First-principles data

Calculations on the (10-10) face of scandium zinc silicide Sc4Zn3Si (space group R-3m, #166) (5.4 Å slab) with HSE06 yield a vacuum work function of 3.4 eV.
With GGA-PBEsol, we obtain for the (010) surface of Ta2Se3 (space group P21/m) (6.7 Å film) a vacuum work function of 4.7 eV.
Calculations on a slab model of the (101) surface of Ag-Al compound Ag6Al (~9 Å thick ({771} of the parent cubic lattice), outermost Ag replaced by Cu) with r²SCAN yield a vacuum work function of 4.2 eV.
Calculations on the (10-10) face of La-Pd-Ga compound LaPdGa (space group P-62m, #189) (18.6 Å slab) with HSE06 yield a vacuum work function of 2.4 eV.
With HSE12s, we obtain for the (001) face of Ti-Ru-Al compound Ti5Ru6Al (space group Immm, #71) (19.3 Å slab) a vacuum work function of 4.5 eV.
With GGA-PBEsol, we obtain for the (10-11) face of scandium cobalt germanide ScCo6Ge6 (space group P6/mmm, #191) (7.5 Å slab) a vacuum work function of 4.9 eV.
Calculations on the (010) face of tungsten platinum germanide WPt2Ge3 (space group Pmc2_1, #26) (9.3 Å slab) with r²SCAN yield a vacuum work function of 4.7 eV.
With r²SCAN, we obtain for the (001) face of Co-In compound Co8In (space group I4/mmm, #139) (3.6 Å slab) a vacuum work function of 4.4 eV.
With GGA-PBEsol, we obtain for the (110) surface of Ti2VFe (space group P4/mmm) (4.1 Å film) a vacuum work function of 4.2 eV.
With mBEEF, we obtain for the (110) face of V-Mo compound V2Mo (space group I4/mmm, #139) (8.5 Å slab) a vacuum work function of 4.7 eV.
Calculations on the (100) face of silver germanide Ag8Ge (space group I4/mmm, #139) (12.9 Å slab) with GGA-PBEsol yield a vacuum work function of 4.3 eV.
With r²SCAN, we obtain for the (10-10) face of lanthanum copper silicide La2Cu3Si (space group P6_3/mmc, #194) (14.3 Å slab) a vacuum work function of 2.5 eV.
With HSE06, we obtain for a slab model of the (110) surface of Y-Zn-Ga compound Y3Zn2Ga (thickness ~8 Å, Sn replacing the outermost Ga atoms) a vacuum work function of 3.8 eV.
With optB88-vdW, we obtain for the (110) face of strontium nitride SrN (space group C2/m, #12) (9.0 Å slab) a vacuum work function of 1.2 eV.
Calculations on a (110) film of ZrRhCuIn (about 9 Å thick, with Au for the outermost Cu) with LDA yield a vacuum work function of 4.1 eV.
Calculations on a (11-20)-oriented Sc2AsTe surface (space group P6_3/mmc, #194) (7.8 Å slab) with r²SCAN yield a vacuum work function of 3.9 eV.
Calculations on the (110) surface of Ba3MgAg2 (space group P4/mmm) (5.7 Å film) with r²SCAN yield a vacuum work function of 2.2 eV.
Calculations on the (11-20) face of Nb-V-Sn compound Nb3V4Sn2 (space group P-3m1, #164) (9.0 Å slab) with HSE06 yield a vacuum work function of 4.2 eV.
With SCAN+rVV10, we obtain for the (100) face of yttrium cobalt silicide YCo2Si2 (space group I4/mmm, #139) (5.7 Å slab) a vacuum work function of 4.2 eV.
Calculations on the (100) face of copper indium silicide Cu2InSi (space group P2_1/m, #11) (7.9 Å slab) with N12 yield a vacuum work function of 4.3 eV.
Calculations on the (110) face of gold silver antimonide AuAgSb (space group F-43m, #216) (9.1 Å slab) with optB88-vdW yield a vacuum work function of 4.8 eV.
Calculations on the (100) face of lanthanum nickel germanide LaNiGe3 (space group I4mm, #107) (8.7 Å slab) with r²SCAN yield a vacuum work function of 3.8 eV.
Calculations on the (11-20) face of zirconium indium carbide Zr6InC (space group R-3, #148) (8.5 Å slab) with r²SCAN yield a vacuum work function of 3.4 eV.
With SCAN+rVV10, we obtain for the (100) surface of Ti2NiAs (space group P21/m) (9.3 Å film) a vacuum work function of 4.2 eV.